Simulation summary

At the PBEsol on rescaled r2SCAN geometries level, a free-standing 1.81 nm thick (110) film of MoSi2 (I4/mmm) (8 atomic layers, with 5.6 N atoms/nm² adsorbed in an ordered layer on the top face, 300 K, current along [1-1-1]) (remark: not checked against measurements) shows a Sharvin conductance per unit width of 5.43 G₀/nm, a ballistic conductance per unit cross-sectional area of 0.233 ×10¹⁵ S/m², a (G_bal/A)/(G_bal/A)_bulk of 1.50, a (σ/τ)/(σ/τ)_bulk at equal constant τ of 0.813 and a ballistic conductance ratio G/G_clean (same crystallographic direction) of 0.743. According to r²SCAN, the v_Nb-Co_Nb associate in niobium (Nb) (Im3̄m) (lowest-energy structure on the migration pathway) (remark: the same calculation in PBEsol missed its lab check) has an Ω_rel of -15.3 Å3. At the r2SCAN+rVV10//rev-vdW-DF2 level, N(CH₃)₂_ads → CH₃NCH₂_ads + H_ads on silicon-terminated CoSi₂(111) (remark: the same calculation in rev-vdW-DF2 missed its lab check) shows a reaction barrier measured from the adsorbed reactant of 1.34 eV. At the HSE06 on r2SCAN geometries level, an In atom (bonded to 6 O; 3.87 Å from the defect) at an O vacancy holding one H (charge +1; as H on metal; the missing O was bonded to 1 In and 3 Ga; nearest metals Ga at 2.0 Å, In at 2.3 Å, Ga at 2.4 Å, Ga at 2.9 Å and In at 3.6 Å) in non-crystalline In-Ga oxide of metal composition In:Ga = 1:5 (remark: such values missed their lab check, which had only other elements; a learned potential made the glass) shows a QCC C_Q for In-115 of -189 MHz. At the GGA-PBEsol level, wurtzite GaN with Li on 2.08% of the cation sites and Zr on 4.17% of the cation sites (stress-free, one quasi-random Ga45Zr2LiN48 cell, single domain) (remark: not checked against measurements) shows a C11 of 321 GPa, a C12 of 126 GPa, a C13 of 98 GPa, a C33 of 341 GPa and a C44 of 85 GPa. According to HISS, V_O defect in the interface region of Si₄O₅N₂ on Si(001) (z = 4.3 Å into a-Si₄O₅N₂ (z = 0 at interface 1), bonding neighbors: 2 Si) (remark: one site in one model; one charge is only metastable; the same calculation in HSE06 missed its lab check) has a +2/0 trap level above the silicon valence band edge of -1.00 eV and a +1/0 trap level above the silicon valence band edge of -2.04 eV. At the r²SCAN level, a regular O atom near the interface of amorphous Al2O3 on β-Ga2O3(-201) (1.1 Å into the amorphous Al2O3 from interface 1, total charge +1, reaction: O-H → H on another O, sought towards the channel's middle) (remark: one path at one site in one model; the start is hardly a minimum; not checked against measurements) shows a ΔE‡ (forward) of 0.02 eV. According to ωB97M-V//ωB97X-D3(BJ), the gas-phase dissociation FeI(CO)3⁺ → Fe(CO)3 + I⁺ (remark: not checked against measurements; includes a large, rough spin-orbit shift; far from the other functionals; a ground state's spin is unsure) has an energy change on dissociation at 0 K of 5.29 eV. According to r²SCAN, gallium arsenide (GaAs) (F4̄3m) ([210] tensile deformation with full transverse and shear relaxation) has an E (small strain) of 106 GPa. According to detailed balance with unit sticking on r2SCAN+rVV10//rev-vdW-DF2, single-atom I adsorbate on the Cu(111) facet (remark: the same calculation in rev-vdW-DF2 missed its lab check on binding energies) has a base-10 logarithm of the desorption rate constant in s⁻¹ at 200 °C of -19.0, a base-10 logarithm of the desorption rate constant in s⁻¹ at 300 °C of -13.2 and a base-10 logarithm of the desorption rate constant in s⁻¹ at 400 °C of -9.2. At the r²SCAN level, zinc interstitial in amorphous Ti₄₂C₁₇N₄₁ (inserted into the largest voids, then relaxed, average over sites) (remark: a learned potential made the glass) shows an electrons lost by Zn at the lowest-barrier hop's transition state (Bader analysis) of 0.83 e, a volume assigned to zinc by Bader partitioning at the transition state of the lowest-activation-energy hop of 12.6 Å3, a magnetic moment of Zn at the saddle point of the lowest-barrier hop of 0.0 μ_B and a nearest-neighbour distance of Zn at the saddle point of the lowest-barrier hop of 1.93 angstrom. At the RPBE//rev-vdW-DF2 level, the elementary step CNC(CH₃)NC* + * → CNC(CH₂)NC* + H* on Rh(111) shows a reaction barrier measured from the adsorbed reactant of 1.97 eV. According to PBEsol on r2SCAN+rVV10 geometries, perovskite SrTiO₃ with 3 Sr replaced by Ba in a supercell of 4 formula units (lowest arrangement found, (001) film at +1% biaxial strain, space group Pmm2, pseudocubic axes a ≤ b) (remark: not checked against measurements; for one orientation of the dopants) has an a-axis Born effective charge averaged over the Ti atoms of 6.00 e, a mean Born effective charge Z*_bb of Ti of 6.00 e, an average Born effective charge of Ti along the c axis of 6.96 e, an a-axis Born effective charge averaged over the O atoms of -2.92 e, a mean Born effective charge Z*_bb of O of -2.92 e and an average Born effective charge of O along the c axis of -3.22 e. At the r2SCAN+rVV10 on rescaled rev-vdW-DF2 geometries level, Zn substituting for one Ir atom at a depth of 0.6 Å in Si-terminated IrSi(011) (cell edges b₀ < a₀ < c₀) (remark: the same calculation in rev-vdW-DF2 missed its lab check on pure metals; reference state: a whole plane shifted sideways, so it may depend on the slab's size) shows a segregation energy E_seg with respect to the same type of site at a depth of 3.5 Å (negative if this site is favoured) of -0.13 eV. According to ωB97M-V//ωB97X-D3(BJ), the gas-phase dissociative electron attachment e⁻ + Ti(NMe2)(OH)3 → Ti(NMe2)(OH)2 + OH⁻ (remark: not checked against measurements) has a thermochemical threshold at 0 K of 2.73 eV. According to harmonic free energies on rev-vdW-DF2, an adlayer of NH3 on Mo(110) (1.12 nm² cell) (remark: rough, and ignores reactions) has an equilibrium surface coverage at 200 °C under 10 Pa of NH₃ of 0.0 per nm², an equilibrium surface coverage at 300 °C under 10 Pa of NH₃ of 0.0 per nm² and an equilibrium surface coverage at 400 °C under 10 Pa of NH₃ of 0.0 per nm². According to PBE0-D3(BJ), the gas-phase reaction SiEt4 + H2O → SiEt3(OH) + C2H6 has an enthalpy change of the reaction at 298 K of -95.7 kJ mol⁻¹ and a reaction entropy change at 298 K, 1 bar of 24 J/(mol K). According to ωB97M-V//ωB97X-D3(BJ), the gas-phase dissociation Ru(allyl)2 → Ru(allyl) + allyl (remark: not checked against measurements; a ground state's spin is unsure) has a bond dissociation energy (BDE) at 0 K of 3.06 eV. At the RPBE level, the Σ9 (552)/(-1-12)[1-10] asymmetric tilt grain boundary in bcc W (remark: the same calculation in r2SCAN missed its lab check) shows an interfacial energy of the grain boundary of 2.526 J m⁻². According to r²SCAN, an O atom (bonded to 3 In and 1 Zn; 3.24 Å from the defect) at interstitial H (charge -1; as a hydroxyl; nearest metals Zn at 2.4 Å, Zn at 2.5 Å, Zn at 2.7 Å, In at 3.2 Å and Ga at 3.3 Å) in reduced-density amorphous InGaZnO₄ (ρ = 5.53 g cm⁻³) (remark: such values missed their lab check; a learned potential made the glass; it may ionize in a larger cell; metals trap two of the electrons, and in HSE06 such forms are almost never as stable as charge +1; includes a lasting rearrangement of the glass) has a ¹⁷O quadrupolar coupling constant C_Q of -2.60 MHz and an electric-field-gradient (EFG) asymmetry η of 0.30. According to r²SCAN, the hcp Ru(0001) / 7.3 F atoms per nm² / CsCl-type NiAl(110) junction (listed from the bottom up, matched at 13:7 surface cells, strained by up to 1.1%, close-packed rows parallel) (remark: an idealized interface; a lower structure may exist) has a Q_Bader/A of the F of -7.1 e/nm². According to HSE, Nᵢ in m-hafnia (total magnetic moment 1 μB for q = -2 and 0 μB for q = -3) (remark: one charge is never the lowest (negative U); the same atoms are lower as another defect; the carrier changes its orbital on the way; such barriers missed their lab check, and real ones can be far lower) has a classical electron-capture energy barrier from the crossing of the configuration-coordinate curves, initial charge -2 of 0.18 eV and a non-radiative electron-capture barrier by Marcus theory, starting from charge state -2 of 0.10 eV. According to HSE06 on r2SCAN+rVV10 geometries, wurtzite Al0.75Sc0.25N with B on 8.33% of the cation sites ((0001) film at -2% biaxial strain, one quasi-random Al32Sc12B4N48 cell, lowest unconstrained path found for polarization reversal in 48 formula units) has a theoretical E_g (at the transition state) of 4.2 eV. At the RPBE//rev-vdW-DF2 level, atomic Cl adsorbed on Al/Sc-terminated Al3Sc(111) precovered with 13.8 Al per nm² (cell cross-section 1.16 nm^2) (remark: the same calculation in rev-vdW-DF2 missed its lab check on clean surfaces) shows an E_ads (negative if bound) of -3.22 eV and an adsorption energy penalty vs. the clean surface (positive = weaker binding) of 0.30 eV. At the transition-state theory on optB88-vdW//r2SCAN+rVV10 level, the reaction nPrCOOH → C4H7O2* + H* (by O-H scission, opening one of the surface's Si-O bonds; nPrCOOH = butanoic acid) on a-SiO₂ (4.1 OH/nm²) (in-plane cell area 1.45 nm², pressure of the gas 10 Pa) (remark: r2SCAN+rVV10 missed its lab check on sticking probabilities; one patch of a glass that a learned potential made; the slab has a lower form; with estimated vibrations) shows a lg(k/s⁻¹) for the reaction starting from the adsorbed state, 250 °C of 0.0. At the PW6B95-D3(BJ)//ωB97X-D3(BJ) level, gas-phase abstraction from MoOF₄ by SiCl₃ to form MoOF₃ and SiCl₃F (remark: the same calculation in ωB97M-V missed its lab check on activation energies; part of the path wasn't followed, so the barrier may be higher) shows a transition-state enthalpy at 298 K (relative to the separated reactants, doublet path) of -24.9 kJ/mol. According to HSE, Fe_Si in disilicon dinitride oxide (Si₂N₂O) (Cmc2₁) (charge 0, spin 2, about C1 symmetry, nucleus: N with 2 Si at 1.70 Å and 1 Fe at 1.88 Å, 1.88 Å from the atom with the most spin) has a N_p↑ − N_p↓ in the atom's PAW sphere of 0.110 electrons. At the HSE level, interstitial ruthenium (Ruᵢ) diffusion in baddeleyite (zirconium dioxide) (path: the lowest for long-range travel along one line, charge +4) (remark: a rival form or path lies close; the supercell may bias an open shell's anisotropy; not checked against measurements) shows a dE_m/dε for in-plane biaxial strain, (001) plane (ε > 0 in tension) of -145 meV/% and a strain coefficient of the migration energy under uniaxial tension along [100] of 25 meV/%. According to r²SCAN, Zr_Si in diamond cubic silicon (Fd3̄m) (neutral, Zr relaxed off-center) has a Zr–Si distance for the 3 nearest Si atoms among the neighbors of Zr and of its initial site of 2.54 angstrom, a Zr–Si stretching force constant for the 3 nearest Si atoms among the neighbors of Zr and of its initial site of 9.5 eV/Å², a 4th shortest Zr···Si contact distance among Si atoms adjacent to Zr or to its initial position of 2.86 angstrom and a radial force constant for the 4th shortest Zr–Si contact (counting Si atoms neighbouring Zr or its unrelaxed site) of 3.5 eV/Å². At the HSE level, interstitial H near the interface of amorphous HfO2 on amorphous SiO2 (0.4 Å into the amorphous SiO2 from interface 2, bonded to 1 O at charge +1, bonded to 1 Si at charge -1) (remark: one site in one model; a metastable level; the H stays a proton, with its electrons on the stack's own atoms; this method missed its lab check; includes rebonding) shows a vertical transition level relative to the a-HfO₂ valence band maximum, q = 0 → +1 of 3.17 eV, a Franck-Condon relaxation energy in charge state +1 after the vertical transition from 0 of 1.92 eV and a mass-weighted atomic displacement on charge capture or emission, ΔQ (+1/0) of 9.6 amu^½ Å. According to GGA-PBEsol, an isolated Co adatom on a 1T-SnS₂ monolayer (remark: the same calculation in r2SCAN+rVV10 missed its lab check on metal adatoms) has an adatom adsorption energy, E_ads = E(slab+atom) − E(slab) − E(atom) of -5.097 eV. According to r2SCAN+rVV10, wurtzite AlN co-doped with Ca (25% of cation sites) and Zr (25% of cation sites) (fully relaxed, single Al₂₄Ca₁₂Zr₁₂N₄₈ SQS) has a mean Bader net atomic charge on aluminum of 2.48 e, a mean Bader net atomic charge on calcium of 1.44 e, a mean Bader net atomic charge on zirconium of 2.25 e and a mean Bader net atomic charge on nitrogen of -2.16 e.